Simulation summary

triclinic C₁₄H₁₀Cl₂N₂O (P-1, no. 2); r²SCAN+SOC; bandgap (r2SCAN, SOC included) 2.87 eV
Ca2AuN (R-3m); r²SCAN+SOC; bandgap (r2SCAN, SOC included) 0.82 eV
monoclinic C₆H₆N₁₀O₁₀ (P2₁/c, no. 14); r²SCAN+SOC; bandgap (r2SCAN, SOC included) 1.94 eV
monoclinic RbLiHgF₄ (P2₁/m, no. 11); r²SCAN+SOC; bandgap (r2SCAN, SOC included) 3.03 eV
cubic Li₆PbI₈ (Fm-3m, no. 225); r²SCAN+SOC; bandgap (r2SCAN, SOC included) 2.75 eV
Ca2HgF6 (Immm); r²SCAN+SOC; bandgap (r2SCAN, SOC included) 3.50 eV
monoclinic lithium tartrate (Cc, no. 9); r²SCAN+SOC; bandgap (r2SCAN, SOC included) 4.94 eV
orthorhombic ordered KI₀.₅Br₀.₅ (Pmmn, no. 59); r²SCAN+SOC; bandgap (r2SCAN, SOC included) 4.32 eV